DFT results

Within r2SCAN ΔSCF on r2SCAN+rVV10 geometries, a C atom (bonded to 2 H and 2 C) of intact adsorbed (3-aminopropyl)triethoxysilane on am-SiO2 with a surface F concentration of 4.1 at./nm² (coverage 0.69 per nm²) (remark: its lab check passed, but had no case like this; one small patch, and a learned potential made the glass; the surface is metastable, as it has a lower form) is found to have a core-level C 1s binding energy (from the vacuum level of the adsorbate-free surface, calibrated to one measured line) of 290.72 eV.
Within HSE06 ΔSCF on r2SCAN+rVV10 geometries, a C atom (in C8H24N4Ta; bonded to 3 H and N; one of 8 alike) of the adsorbed product of the step O-H* + Ta(NMe2)5 → O-Ta(NMe2)4* + HNMe2 on hydroxylated monoclinic HfO2(-111), with 2.3 terminal OH and 2.3 bridging OH per nm² (coverage 0.76 per nm²) (remark: its lab check passed, but had no case like this; the product may have lower forms) is found to have a core-level C 1s binding energy (from the vacuum level of the adsorbate-free surface, calibrated to one measured line) of 290.75 eV.
Within r2SCAN with HSE06 band edges, Ca on the Nb site in trigonal LiNbO3 (remark: a further charge may be stable) is found to have a highest stable charge of 1 e and a lowest stable charge of -3 e.
Within DD-r2SCAN, Ta on the Al site in α-Al2O3 (space group R-3c) (net spin 1 μB at charge -3 and 0 μB at charge -4, in a metastable form at charge -3) (remark: one charge is never the lowest (negative U); an unsure charge correction; such barriers missed their lab check, and real ones can be far lower) is found to have a classical capture barrier from the configuration-coordinate curves (electron capture at charge -3) of 0.11 eV and a Marcus capture barrier (electron capture at charge -3) of 0.11 eV.